Computed values

formula  symmetry  case  method  result
tetragonal CoAuP  P4/nmm, tetragonal  -  SevenNet-0 (machine-learned potential)  minimum optical phonon frequency ω_min at the Γ point (imaginary modes negative) -58.47 cm-1
rhombohedral MgCdO2  R3m, rhombohedral  -  PBEsol  minimum optical phonon frequency ω_min at the Γ point (imaginary modes negative) 86.40 cm-1
CuC4N2H4Cl2  C2/m  -  HSE06+D3(BJ)  minimum optical phonon frequency ω_min at the Γ point (imaginary modes negative) 91.91 cm-1
hexagonal MoP  -  +1.6% [1-100] uniaxial strain  rVV10  minimum optical phonon frequency ω_min at the Γ point (imaginary modes negative) 375.0 cm-1
tetragonal Cd4ZnSe5  I-4m2, tetragonal  -  LC-ωPBE  minimum optical phonon frequency ω_min at the Γ point (imaginary modes negative) 38.66 cm-1
wurtzite CdSe  P6_3mc, hexagonal  +1% equibiaxial strain in (10-10)  LDA  minimum optical phonon frequency ω_min at the Γ point (imaginary modes negative) 33.78 cm-1
orthorhombic Cu5Al  Cmmm, orthorhombic  -  PBEsol  minimum optical phonon frequency ω_min at the Γ point (imaginary modes negative) 157.6 cm-1
tetragonal BeHgPb2As4  I-42m, tetragonal  with the lattice vectors of BeHgSn2As4  PET-MAD-S 1.6 (machine-learned potential)  minimum optical phonon frequency ω_min at the Γ point (imaginary modes negative) 36.56 cm-1
tetragonal SrCuIn3  I4mm, tetragonal  -  PET-MAD-S 1.6 (machine-learned potential)  minimum optical phonon frequency ω_min at the Γ point (imaginary modes negative) 63.20 cm-1
Mg6CdZnS8  P4/mmm  -  PBEsol  minimum optical phonon frequency ω_min at the Γ point (imaginary modes negative) -25.46 cm-1
Na2LiTaS4  P-42m  +2% uniaxial strain along [100]  PET-OMat-S+D3(BJ) (machine-learned potential)  minimum optical phonon frequency ω_min at the Γ point (imaginary modes negative) 32.15 cm-1
La4Hg3Ga  R-3m  -  HSE06  minimum optical phonon frequency ω_min at the Γ point (imaginary modes negative) 34.79 cm-1
Hf2TiCN2  Imm2  -  PBEsol  minimum optical phonon frequency ω_min at the Γ point (imaginary modes negative) 145.8 cm-1; electron-phonon coupling parameter 0.523; electron MFP at 300 K 6.394 nm
TiIrZnCu  F-43m  -  PET-OMAD-S (machine-learned potential)  minimum optical phonon frequency ω_min at the Γ point (imaginary modes negative) 129.0 cm-1
tetragonal HfMoN  P4/nmm, tetragonal  -  HSE06  minimum optical phonon frequency ω_min at the Γ point (imaginary modes negative) 125.7 cm-1
trigonal CV2  P-3m1, trigonal  -  HISS  minimum optical phonon frequency ω_min at the Γ point (imaginary modes negative) 153.9 cm-1